Computed values

At the DFT-r2SCAN level, Mo2WO9 in Cmmm shows a K0 of 182 GPa.

According to DFT-PBE, ordered Sn0.75Si0.25 in P-4m2 has a K0 of 44 GPa.